Computed values

* pair of neutral Ga and Os atoms in vacuum, state: lowest found, energy reference: free atoms: scalar-relativistic MP2 (remark: not checked against measurements; lacks spin-orbit coupling, which matters here; less sure, as one determinant describes the pair poorly) V(r = 1.3 Å) 43.71 eV, V(r = 1.4 Å) 27.25 eV, V(r = 2 Å) -0.742 eV
* Ca adatom on a free-standing 1H-MoS2 monolayer with a nearest-neighbour S divacancy in the top layer: RPBE on r²SCAN+rVV10 geometries (remark: not checked against measurements) energy barrier for penetration through the sheet from above, measured from the landing site 6.15 eV, through-sheet diffusion barrier from below, starting at the landing site 5.35 eV
* Mo(100) slab, initially bare, with S surface coverage of 1.3 atoms per square nanometre, 0.79 nm² surface cell: r²SCAN+rVV10 (remark: a rebuilt layer, which a real surface needn't reach; r2SCAN+rVV10's magnetism here may be an artefact; this method missed its lab check on level shifts) work function Φ 4.03 eV, change in work function from the unmodified surface -0.12 eV
* α-quartz O2Si, Mg(Si)–Mg(Si) pair, charge 0, atom: Mg with 4 O at 1.89 to 2.27 Å, part of the defect: HSE06 ΔSCF on r²SCAN geometries (remark: such values missed their lab check, which had only other elements; the frozen core may make Mg's shifts 10 to 20% too large) Mg 2p binding energy minus that of magnesium substituting for silicon in charge state -2 4.64 eV
* gas-phase oxygen atom transfer (OAT) reaction of RhCl(CO) with N2O forming RhOCl(CO) and N2: ωB97M-V//ωB97X-D3(BJ) Eckart transmission coefficient for the highest-energy transition state at 100 °C 1.2, Eckart transmission coefficient for the highest-energy transition state at 200 °C 1.1, Eckart transmission coefficient for the highest-energy transition state at 300 °C 1.1, Eckart transmission coefficient for the highest-energy transition state at 400 °C 1.1
* amorphous InGaZnO4, In atom (bonded to 5 O; 3.83 Å from the defect) at interstitial H (charge -1; as a hydroxyl; nearest metals Zn at 2.4 Å, Ga at 2.4 Å, Zn at 2.7 Å, In at 3.1 Å and In at 3.3 Å): r2SCAN (remark: such values missed their lab check, which had only other elements; a learned potential made the glass; metals trap two of the electrons, and in HSE06 such forms are almost never as stable as charge +1; includes a lasting rearrangement of the glass; the sign means little, as η is near 1) C_Q (e²qQ/h) of ¹¹⁵In 119 MHz, quadrupolar asymmetry parameter ηQ 0.97
* gaseous TaS, name: tantalum monosulfide: binary-encounter-Bethe (BEB) theory on Hartree-Fock orbitals with an ωB97M-V threshold (remark: not checked against measurements; Hartree-Fock's electronic state may differ from DFT's; a ground state's spin is unsure) electron-impact TICS at 8 eV 0.0750 Å², electron-impact TICS at 10 eV 0.620 Å², electron-impact TICS at 12 eV 1.75 Å², electron-impact TICS at 15 eV 3.75 Å², electron-impact TICS at 20 eV 6.10 Å², electron-impact TICS at 30 eV 8.48 Å²
* gas-phase dissociation TaO(OMe)3 → TaO(OMe)2 + OCH3: PBE0-D3(BJ)//ωB97X-D3(BJ) (remark: not checked against measurements) bond dissociation energy at 0 K 4.79 eV